Task: estimate the DFT (r2SCAN) result for MnPd19 (P4/mmm).
Answer: formation energy -0.08 eV/atom

In the lab, Co (β, fcc, Fm-3m) shows a formation enthalpy of 0.11 kcal/mol (298 K, relative to hexagonal α-Co).
Q: What does OFR2 give for bcc Co?
A: The formation energy is 0.05 eV/atom.

Task: estimate the hybrid DFT (HSE06) result for Ca4BiBr5 (calcium bismuth bromide) (C2/m, no. 12).
Answer: formation energy -1.91 eV/atom

Q: What does DFT (r2SCAN) give for LiSr3Ti5Ta3O21 (Cmc21, no. 36)?
A: The formation energy is -3.28 eV/atom.